First-principles data

Within MS-PBEl, an atomically thin sheet of silicon telluride in P3̄1m, No. 162 (3-layer) is found to have an electronic density of states near the Fermi level (within about 0.2 eV) of 0.340 states/eV per atom.